DFT results

compound  space group  theory  transverse sound velocity v_t of the polycrystalline aggregate [km/s]  Debye temperature from elastic constants [K]
Zr₃TeSe₂  R32, rhombohedral  PET-OMAD-S (machine-learned potential)  3.075  369.1